{"compound": "MgTaVO6", "space_group": "P42nm, tetragonal", "method": "r²SCAN", "atomization energy per atom with SOC [eV per atom]": 6.25}
{"compound": "YRhIrB2", "space_group": "I-4m2, tetragonal", "method": "r²SCAN", "density of states at the Fermi level with spin-orbit coupling [per eV per atom]": 0.25, "atomization energy per atom with SOC [eV per atom]": 6.39}
{"compound": "scandium sesquiselenide (Sc2Se3)", "space_group": "Immm, orthorhombic", "method": "r²SCAN + SOC", "bandgap (r2SCAN, SOC included) [eV]": 0.89, "expt.": "Sc2Se3 (Fddd): band gap = 2.13 eV"}
{"compound": "V2ZnC", "space_group": "P63/mmc", "method": "r²SCAN", "ratio of absorption cross-section to particle volume for a small sphere suspended in water at wavelengths of 400 to 700 nm [μm²/μm³]": 13, "ratio of absorption cross-section to particle volume for a small sphere suspended in water at wavelengths of 700 to 1350 nm [μm²/μm³]": 4.7}